r2SCAN+rVV10 gives HgIBr (space group P21) a theoretical density of 6.33 g/cm³, an energy relative to competing phases of 10 meV/atom and a cohesive energy of the solid of 1.65 eV atom⁻¹. r2SCAN+U predicts that NiCuO2 (space group P4/mmm) has a theoretical density of 6.99 g/cm³, an energy relative to competing phases of 96 meV/atom and a total DOS at the Fermi energy of 0.35 per eV per atom. r2SCAN+rVV10 predicts that InScCs2Br6 (space group Fm-3m) has a theoretical density of 4.04 g/cm³, an energy relative to competing phases of 39 meV/atom and a cohesive energy of the solid of 3.51 eV atom⁻¹. DFT (PBE) predicts that Al3HoC3 (space group P63/mmc) has a theoretical density of 5.32 g/cm³, an energy relative to competing phases of -59 meV/atom and a total DOS at the Fermi energy of 0.02 per eV per atom. DFT (r2SCAN) predicts that HfMgO2 (space group P63/mmc) has a theoretical density of 9.21 g/cm³, an energy relative to competing phases of 188 meV/atom and a cohesive energy of the solid of 6.17 eV atom⁻¹. r2SCAN+rVV10 gives tetragonal BaCN2 a theoretical density of 4.59 g/cm³, an energy relative to competing phases of -435 meV/atom and a cohesive energy of the solid of 5.87 eV atom⁻¹. Experimentally, BaCN2 (orthorhombic, Pn21a or Pnma) has a density of 3.11 g/cm³ (single crystal, X-ray density, X-ray diffraction). r2SCAN+U predicts that Mn4SrO8 (space group P-1) has a theoretical density of 4.62 g/cm³ and an energy relative to competing phases of 168 meV/atom. DFT (r2SCAN) gives Mg3Na2K3H12 (space group R-3m) a theoretical density of 1.55 g/cm³, a cohesive energy of the solid of 2.09 eV atom⁻¹ and a total DOS at the Fermi energy of 0.28 per eV per atom. r2SCAN+rVV10 gives SnBr2 (space group Pnma) a theoretical density of 4.69 g/cm³, an energy relative to competing phases of 24 meV/atom and a cohesive energy of the solid of 2.95 eV atom⁻¹. Experiment gives it a density of 4.92 g/cm³ and a cohesive energy of 193 kcal/mol, or 2.79 eV per atom (298 K). DFT (r2SCAN) predicts that FeCrYSi2 (space group P4/nmm) has a theoretical density of 5.15 g/cm³, a cohesive energy of the solid of 4.87 eV atom⁻¹ and a total DOS at the Fermi energy of 0.32 per eV per atom. DFT (PBE) predicts that Zn4MgSm (space group F-43m) has a theoretical density of 6.49 g/cm³ and a total DOS at the Fermi energy of 0.29 per eV per atom. r2SCAN+rVV10 gives CaFeSi (space group P4/nmm) a theoretical density of 3.61 g/cm³, an energy relative to competing phases of 56 meV/atom, a cohesive energy of the solid of 4.35 eV atom⁻¹ and a total DOS at the Fermi energy of 0.10 per eV per atom. DFT (r2SCAN) gives C15 Co2Sc (spin-paired calculation) a theoretical density of 6.94 g/cm³, a cohesive energy of the solid of 4.62 eV atom⁻¹ and a total DOS at the Fermi energy of 0.97 per eV per atom. DFT (r2SCAN) predicts that CaCuO5P (space group C2/c) has a theoretical density of 3.94 g/cm³, an energy relative to competing phases of 75 meV/atom, a cohesive energy of the solid of 5.13 eV atom⁻¹ and a total DOS at the Fermi energy of 0.17 per eV per atom. DFT (r2SCAN) gives PdF2 (space group Immm) a theoretical density of 5.44 g/cm³, an energy relative to competing phases of 80 meV/atom and a cohesive energy of the solid of 3.29 eV atom⁻¹. In experiments on PdF2 (phase not stated), the cohesive energy is 3.46 eV per atom (heats of formation). In experiments on PdF2 (tetragonal, P42/mnm), the density is 5.76 g/cm³ (298 K). r2SCAN+U predicts that K12Fe24O41 (space group P-3m1) has a theoretical density of 4.21 g/cm³ and an energy relative to competing phases of 29 meV/atom. DFT (PBEsol) predicts that InPtLuLi (space group F-43m) has a theoretical density of 11.31 g/cm³ and a total DOS at the Fermi energy of 0.66 per eV per atom. r2SCAN+rVV10 predicts that Ba3IrBr3 (space group Pm-3m) has a theoretical density of 5.37 g/cm³, an energy relative to competing phases of 99 meV/atom and a cohesive energy of the solid of 4.31 eV atom⁻¹. DFT (r2SCAN) gives NaAlC2O6 (space group R-3) a theoretical density of 2.91 g/cm³, an energy relative to competing phases of -83 meV/atom and a cohesive energy of the solid of 5.78 eV atom⁻¹. r2SCAN+U predicts that KInTi2O6 (space group Pmc21) has a theoretical density of 5.07 g/cm³ and an energy relative to competing phases of 108 meV/atom. DFT (r2SCAN) predicts that Lu3IrAu2In3 (space group P-62m) (no spin) has a theoretical density of 12.58 g/cm³, a cohesive energy of the solid of 4.60 eV atom⁻¹ and a total DOS at the Fermi energy of 0.533 per eV per atom. DFT (r2SCAN) gives NiCrAs (space group P-62m) a theoretical density of 7.62 g/cm³, an energy relative to competing phases of -67 meV/atom, a cohesive energy of the solid of 4.01 eV atom⁻¹ and a total DOS at the Fermi energy of 0.26 per eV per atom. DFT (PBE) gives Au2LuTm (space group Fm-3m) a theoretical density of 13.77 g/cm³, an energy relative to competing phases of 10 meV/atom and a total DOS at the Fermi energy of 0.49 per eV per atom. DFT (PBE) gives Zn4CsAs3 (space group P4/mmm) a theoretical density of 5.33 g/cm³, an energy relative to competing phases of -42 meV/atom, a cohesive energy of the solid of 2.06 eV atom⁻¹ and a total DOS at the Fermi energy of 0.06 per eV per atom. DFT (PBE) predicts that HfCu2Li2Se4 (space group P222) has a theoretical density of 5.16 g/cm³, an energy relative to competing phases of 68 meV/atom and a cohesive energy of the solid of 3.86 eV atom⁻¹. r2SCAN+U predicts that Cs3NiGeO5 (space group P-1) has a theoretical density of 4.50 g/cm³ and an energy relative to competing phases of 40 meV/atom. DFT (r2SCAN) predicts that Be9B40 (space group P1) has a theoretical density of 2.36 g/cm³, an energy relative to competing phases of 39 meV/atom and a cohesive energy of the solid of 5.81 eV atom⁻¹. DFT (r2SCAN) predicts that ThHgF6 (space group P21/m) has a theoretical density of 8.41 g/cm³ and a cohesive energy of the solid of 4.84 eV atom⁻¹. DFT (r2SCAN) predicts that Mo3TlS3 (space group P63/m) has a theoretical density of 6.54 g/cm³, an energy relative to competing phases of -30 meV/atom and a cohesive energy of the solid of 4.66 eV atom⁻¹. DFT (r2SCAN) predicts that NiThP (space group P213) has a theoretical density of 9.64 g/cm³, a cohesive energy of the solid of 5.71 eV atom⁻¹ and a total DOS at the Fermi energy of 0.568 per eV per atom. DFT (PBE) gives Zn2PtRh (space group Fm-3m) a theoretical density of 12.64 g/cm³, an energy relative to competing phases of -39 meV/atom, a cohesive energy of the solid of 3.88 eV atom⁻¹ and a total DOS at the Fermi energy of 0.33 per eV per atom. DFT (r2SCAN) predicts that AgLiO2 (space group Cmme) has a theoretical density of 5.39 g/cm³ and an energy relative to competing phases of 39 meV/atom.